Within optB86b-vdW on r2SCAN geometries, platinum at the nitrogen position in divanadium nitride (P3̄1m, No. 162) (most stable of the symmetry-inequivalent sites, chemical-potential limits from the pure elements or the onset of spontaneous vacancies, other compounds neglected) (remark: not checked against measurements) is found to have a dissolution energy of Pt from bulk Pt (V-rich) of 3.20 eV and a dissolution energy of Pt from bulk Pt (N-rich) of 6.48 eV.
Within r2SCAN ΔSCF on r2SCAN+rVV10 geometries, a surface O atom (bonded to 2 H and Ga; donating 2 H bonds to O; level with the adsorbate-free surface's top heavy atom; one of 2 alike) beside the adsorbed product of the step O-H* + ZnEt2 → O-ZnEt* + C2H6 on GaN(0001) with 0.75 ML OH and 0.25 ML H₂O together capping every top Ga atom (coverage = 0.95/nm2) (remark: its lab check passed, but had no case like this; the slab has an unscreened polarization field; the surface is metastable, as it has a lower form; the slab's own field lowers the top's lines by roughly 0.2 eV against the substrate's; the product may have lower forms) is found to have a BE(O 1s) relative to E_vac of the surface prior to adsorption (single-line experimental calibration) of 538.20 eV.
Carbon at the nitrogen position adjacent to carbon at the nitrogen position in hexagonal boron nitride (at the measured lattice, charge -1, spin 1/2, about C2v symmetry, nucleus: B with 2 N at 1.45 to 1.46 Å and 1 C at 1.50 Å, 1.5 Å from the atom with the most spin, mean of 2 alike) was studied in r2SCAN on HSE06 geometries (remark: in a test radical the isotropic part was over 25% off the all-electron value), where its isotropic component of the boron-11 hyperfine interaction equals -8.04 MHz and its ¹¹B anisotropic hyperfine constant b (A∥ = a + 2b) equals 2.70 MHz.
An O atom (bonded to 2 In and 1 Ga; 2.96 Å from the defect) (the lower in shift of 2 such) at interstitial H (charge -1; as H on metal; nearest metals In at 1.8 Å, In at 2.0 Å, Ga at 3.1 Å, Ga at 3.5 Å and Ga at 3.7 Å) in amorphous In-Ga oxide (In:Ga = 1:1) was studied in r2SCAN (remark: not checked against measurements; a learned potential made the glass; usually not the lowest form at this charge; without the cell's charged background, about 0.2 eV higher per unit of positive charge; with the core hole its sign may differ), where its initial-state O 1s core-level shift (CLS) from the mean O binding energy in the defect-free film equals -0.11 eV and its initial-state ΔBE(O 1s) vs. the same atom without the defect equals 0.06 eV.
An F atom (in C4F6; bonded to C, and to Ti of the surface; F-C 1.32 Å, F-surface Ti 2.55 Å) of reacted hexafluorobutadiene (rearranged) on bare anatase-phase TiO₂ (101) substrate (coverage = 0.86/nm2) was studied in r2SCAN ΔSCF on r2SCAN+rVV10 geometries (remark: its lab check passed, but had no case like this; other products may be lower), where its BE(F 1s) relative to E_vac of the surface prior to adsorption (single-line experimental calibration) equals 694.35 eV.
Within HSE06, substitutional Cl at the O site in a-InGaZnO with In:Ga:Zn = 4:2:3 (in place of an O atom that had three In nearest neighbors at 2.05, 2.10 and 2.11 Å) (remark: a learned potential made the glass; not checked against measurements; one site in one model; includes a lasting rearrangement of the glass) is found to have an O-vacancy filling reaction energy vs. ½Cl₂ (q_empty = 0, q_filled = +1, EF at CBM, favorable below zero) of -1.68 eV and an O-vacancy filling reaction energy vs. ½Cl₂ (q_empty = +2, q_filled = +1, EF at CBM, favorable below zero) of -2.12 eV.
Within r2SCAN+rVV10, a hydrogen interstitial defect in ordered Ga₀.₅Al₀.₅Sb (P4̄m2, No. 115) (alloy with ordered site occupancies) is found to have a Q_Bader(H), q = +1 of -0.38 e and a Q_Bader(H), q = -1 of -0.83 e.
Vanadium at the silicon position adjacent to a vacancy on the carbon sublattice in 4H-silicon carbide (P6₃mc, No. 186) (C(h) and Si(h) sites, M = 1 μB (q = 0) and 0 μB (q = -1)) was studied in DD-r2SCAN (remark: the spin is unsure; a lower electronic state was found; such values missed their lab check), where its vertical luminescence energy for conduction-band electron capture, initial defect charge 0 equals 0.93 eV, its vertical absorption energy for exciting an electron from the defect at charge -1 to the conduction band equals 2.21 eV, its photon energy of vertical emission on hole capture at charge -1, if radiative equals 1.30 eV and its vertical absorption energy for exciting a valence band electron to the defect at charge 0 equals 2.57 eV.
the wet-etch step in which HCl in water breaks the Ge-Cl bond of Ge(OH)₃-Cl (associative mechanism, 3 additional explicit waters, preformed etchant complex at 1 mol/L) was studied in PBE0-D3(BJ)/SMD//B3LYP-D4 (remark: this method missed its lab check; the change with temperature is unreliable), where its common logarithm of the transition-state theory (TST) rate per bond per second with 1 molar pre-associated etchant at 80 °C equals 7.9.
water-induced rupture of the Ge–Ge bond in the model germanium cluster GeH(OH)₂-GeH₃ with the aid of H₃PO₄ in aqueous medium (3 extra explicit H2O, [etchant] = 1 M, direct route, no adduct) was studied in B3LYP-D4/C-PCM (remark: this method missed its lab check; ωB97M-V's barriers for Ge and SiGe are far above those from measured etch rates), where its free energy difference at 25 °C between the two points that fix the ωB97M-V barrier (upper minus lower) equals 154.7 kJ mol⁻¹.
Within a mean-field microkinetic model on r2SCAN+rVV10//rev-vdW-DF2 (worse than guessing on published processes), three-step thermal ALD of CoAl with CoCl₂, Al(CH₃)₂Cl and H₂ pulses, in that order, on CoAl(110) with mixed Al–Co termination (doses: 10 Pa for 2 s then 100 Pa for 10 s then 100 Pa for 10 s, with 5 s purges) (remark: this model missed its lab check; growth may be false or begin too cold, as the functionals may put it too far downhill; growth from the precursor alone may be false; the slab's lower magnetic state isn't used; self-limited growth, off the film's composition; the amount may depend on the film's assumed reach) is found to have a net Al atom uptake per ALD cycle at 400 °C of 12 atoms/nm² and a net Co atom uptake per ALD cycle at 400 °C of 18 atoms/nm².
Within CCSD(T)//ωB97X-D3(BJ), the gas-phase protolysis GaH(C2H5)2 + H2 → GaH2(C2H5) + C2H6 (remark: the same calculation in ωB97M-V missed its lab check on activation energies; its basis overbinds saddles with such heavy atoms, so the barrier is probably too low) is found to have an activation enthalpy ΔH‡ at 298 K for the singlet pathway from isolated reactants of 126.6 kJ mol⁻¹.
Within transition-state theory on r2SCAN+rVV10, a single Ti adatom on Au(100) (remark: this method missed its lab check on barriers; the adatom is metastable, as it's lower once it enters or rearranges the surface; functionals disagree on its spin; the prefactor is assumed, and may be tenfold off; only a scale, as the barrier is under 3 kT) is found to have a rate per path of the adatom exchange mechanism with a surface-layer atom at 400 °C of 4e+11 s⁻¹.
Within HISS, a regular Al-O bond near the interface of Al₂O₃ on In-terminated InAs(001) (2.4 Å into the amorphous Al2O3 from interface 1, the upper cation-terminated (001) face of InAs against Al2O3, total charge 0, reaction: among the atoms of Al-O + H2, a step that breaks O-Al, O-Al, Al-O, Al-O, Al-O, Al-O and H-H and forms In-H, Al-O, Al-O, O-Al and O-H) (remark: one path at one site in one model; a more direct path may be much lower; an end point may not be fully relaxed; HSE06 and r2SCAN have different tops; not checked against measurements) is found to have an energy barrier from the initial state to the transition state of 0.60 eV and a back-reaction barrier, Eb,rev of 0.46 eV.
initially bare TiN(100), after adsorbing 8.4 S per nm² (0.71 nm² cell) was studied in r2SCAN+rVV10 (remark: a rebuilt layer, which a real surface needn't reach; the slab may be too thin), where its vacuum level relative to the Fermi level equals 5.55 eV and its ΔWF vs. unmodified surface equals 2.75 eV.
a rearranged form of fluorinated α-Al2O3(1-102), with terminal F and bridging F, after adsorbing 3.3 HF per nm² (surface unit cell of 1.22 nm²) was studied in RPBE//r2SCAN+rVV10 (remark: a rebuilt layer, which a real surface needn't reach), where its vacuum level shift relative to the unmodified surface, referenced to the electrostatic potential deep in the slab equals 0.76 eV.
A C atom (in a molecule with no bond to the surface; bonded to 3 H and C; one of 2 alike) of intact adsorbed 3-hexyne on amorphous HfO₂ bearing 6.7 OH groups per square nanometer (coverage = 0.84/nm2) was studied in PBEsol ΔSCF on r2SCAN+rVV10 geometries (remark: not checked against measurements; one small patch, and a learned potential made the glass), where its core-level C 1s binding-energy shift (relative to C bonded to 3 H and C in gaseous hexyne) equals -1.20 eV.
the short-circuited RuO₂(100)/Pca2_1-Hf₀.₅Zr₀.₅O₂(001)/RuO₂(100) heterostructure with each electrode terminated by its O plane (8 cation planes thick, ordered alloy, rutile RuO2 strained to fit the film, abrupt single-domain model, polarization counted from cubic fluorite, with 1/2 O removed and 1/2 N added for each outermost cation at its top interface, polarized away from the top interface, at the interface that the polarization points toward) was studied in r2SCAN+rVV10 (remark: not checked against measurements; an electrode reconstructed; the film reconstructed here), where its areal density of Zr(film)–Ru(electrode) contacts equals 7.6 per nm², its shortest distance from a film zirconium atom to an electrode ruthenium atom equals 2.93 Å and its average Zr(film)–Ru(electrode) bond length equals 3.22 Å.
Within r2SCAN, a Zn atom (neighbours O at 1.94, 1.98, 2.00 and 2.09 Å; nearest metal Zn at 3.26 Å; 4.59 Å from the defect) at an O vacancy holding one H (charge 0; as H on metal; the missing O was bonded to 2 Ga and 1 Zn; nearest metals Ga at 2.1 Å, Ga at 2.5 Å, Zn at 2.7 Å, Ga at 3.4 Å and In at 3.4 Å) in amorphous InGaZnO4 of low density (5.24 g/cm³) (remark: not checked against measurements; a learned potential made the glass; the isotropic part lacks core polarization; this form is never the stable one in HSE06) is found to have an A_iso(⁶⁷Zn) of 17.0 MHz, a ⁶⁷Zn hyperfine tensor eigenvalue closest to zero of 16.0 MHz, a ⁶⁷Zn hyperfine tensor eigenvalue of second-largest magnitude of 16.1 MHz and a principal value of A(⁶⁷Zn) with the largest magnitude of 18.8 MHz.
Within RPBE on r2SCAN geometries, zirconium diffusing by the vacancy mechanism in purple gold (Fm3̄m, No. 225) (substitutional on the Al site, paired with V_Al) (remark: not checked against measurements) is found to have an impurity–vacancy binding energy (positive if attractive) of 0.26 eV.
Within LAK on r2SCAN geometries, titanium-doped rutile GeO₂ (P42/mnm), 6.25% Ge-site substitution, 2.2×10²¹ cm⁻³ (regularly spaced neutral dopants, constrained to the pristine r2SCAN cell, no SO coupling) (remark: not checked against measurements) is found to have a band center of the second-lowest Ti d-derived conduction-band level relative to E_VBM of 5.93 eV, a bottom of the second Ti d level from the bottom in the conduction band, referenced to the valence band maximum of 5.36 eV, a maximum energy of the second-lowest Ti d level within the conduction band above the VBM of 7.10 eV, an occupancy of the second-lowest-energy Ti d-like state in the CB of 0.0 % and a Ti site projection of the second Ti d-derived level from the bottom of those in the conduction band of 43 %.
the gas-phase oxidative addition Pt(CH2CHCH2)2 + CH3CH2I → Pt(CH2CHCH2)2(C2H5)I was studied in PBE0-D3(BJ)//ωB97X-D3(BJ) (remark: the same calculation in ωB97M-V missed its lab check on activation energies; backside and radical paths weren't searched), where its activation enthalpy ΔH‡ at 298 K for the singlet pathway from isolated reactants equals 120.5 kJ mol⁻¹.
Within transition-state theory on r2SCAN+rVV10, the reaction W-O + NH3 → W-NH2 + H-O of one molecule with one W-O bond in amorphous WO3 (at one 1.69 Å bond picked as typical, with the attacked W bonded to 6 O, and the leaving O to 1 W) (remark: not checked against measurements; a learned potential made the glass; other bonds change too; its cells are open ones, with large voids; may be several orders of magnitude too high; the search is unsure in glasses with a metal; the attacked bond doesn't fully break; no tunnelling or back reaction) is found to have a log10 of the rate in s⁻¹, normalized per bond, at the equilibrium gas loading for 1 bar and 25 °C of -22.3.
Within r2SCAN, a Zn atom (bonded to 5 O at 1.89 to 2.37 Å) in amorphous phase of In-Ga-Zn-O with 5:1:6 cation stoichiometry (sample 7, generated by quenching, no defect introduced) (remark: such values missed their lab check; a learned potential made the glass) is found to have a zinc-67 quadrupolar coupling C_Q of -14.8 MHz and an asymmetry parameter of the nuclear quadrupole interaction of 0.40.
Br at a vacancy trap on the Si sublattice of ruthenium monosilicide (Pm3̄m, No. 221) (Br adjacent to 8 Ru and 6 Si, including the cost of creating the Si vacancy, relative to gas-phase Br₂ and pure silicon) was studied in r2SCAN+rVV10 on rescaled r2SCAN geometries (remark: not checked against measurements), where its solution energy without ZPE correction equals 5.17 eV and its solution energy including r2SCAN zero-point energy equals 5.19 eV.
Within DD-r2SCAN, vanadium at the boron position in c-boron arsenide (net magnetization 2 μB (q = 0), 3 μB (q = -1), metastable geometry for q = -1) (remark: such values missed their lab check) is found to have an emission FWHM at 0 K for hole capture in charge state -1 of 0.14 eV.
An In atom (bonded to 6 O; 2.63 Å from the defect) at interstitial H (charge +1; as a hydroxyl; nearest metals In at 2.6 Å, In at 2.6 Å, In at 2.6 Å, In at 2.7 Å and In at 2.8 Å) in amorphous In₂O₃ (a-In₂O₃) was studied in r2SCAN (remark: such values missed their lab check, which had only other elements; a learned potential made the glass), where its QCC C_Q for In-115 equals -140 MHz and its asymmetry parameter of the nuclear quadrupole interaction equals 0.75.
the gas-phase addition of N₂H₄ to W((CH₃)₃CN)2(N(CH₃)₂)2 giving W((CH₃)₃CNH)((CH₃)₃CN)(N(CH₃)₂)2(NH₂NH) was studied in transition-state theory with Eckart tunneling on PBE0-D3(BJ)//ωB97X-D3(BJ) (remark: not checked against measurements; may be far slower at low pressure), where its log10(k∞/cm³ molecule⁻¹ s⁻¹) at 100 °C equals -26.2, its log10(k∞/cm³ molecule⁻¹ s⁻¹) at 200 °C equals -24.1, its log10(k∞/cm³ molecule⁻¹ s⁻¹) at 300 °C equals -22.7 and its log10(k∞/cm³ molecule⁻¹ s⁻¹) at 400 °C equals -21.5.
Ar trapped at a vacancy of O in IrO2 (P42/mnm) was studied in r2SCAN (remark: not checked against measurements), where its log₁₀ cv for 50% Ar trapping at 100 °C (cv in vacancies per host atom) equals -59.6, its log₁₀ cv for 50% Ar trapping at 400 °C (cv in vacancies per host atom) equals -33.4 and its log₁₀ cv for 50% Ar trapping at 800 °C (cv in vacancies per host atom) equals -21.2.
A gallium-on-arsenic antisite defect adjacent to a vacancy on the arsenic sublattice in zincblende gallium(III) arsenide (charge +2, spin 1/2, about Cs symmetry, nucleus: As with 4 Ga at 2.43 to 2.46 Å, 4.02 Å from the atom with the most spin, mean of 2 alike) was studied in HSE06 (remark: probably depends on the cell's size), where its spin-up minus spin-down electron count in the atom's Voronoi cell equals 0.022 electrons, its PAW-sphere p spin population of the atom equals 0.012 electrons and its Nd↑ − Nd↓ in the atom's PAW sphere equals 0.001 electrons.
Within r2SCAN, titanium diffusing by the vacancy mechanism in diniobium nitride (P3̄1m, No. 162) (substitutional on the Nb site, paired with V_Nb) is found to have a QTAIM (Bader) net atomic charge of Ti at the saddle point of 1.27 e, a Ti magnetic moment at the saddle point of 0 μB, a transition-state relaxation volume of -3.5 Å³, a closest Ti-N contact in the saddle-point configuration of 2.08 Å and a closest Ti-Nb contact in the saddle-point configuration of 2.67 Å.
Within one-shot HSE06 on r2SCAN+rVV10 orbitals and geometries, an isolated slab with 6 metal-atom layers built from bulk ferroelectric Pca21 Hf₀.₅Zr₀.₅O₂ in the (111) orientation (polar axis c, Hf and Zr in alternate planes, with 1 × (OH⁻ added on the positive face and H⁺ added on the negative face), doped with 1 Ti for Hf per 45 Å² cell, dopants in the outermost cation layer at the polarization's positive face) (remark: not checked against measurements) is found to have a ΔE_sol (host + rutile TiO₂ → doped host + monoclinic HfO₂) of 0.040 eV per Ti.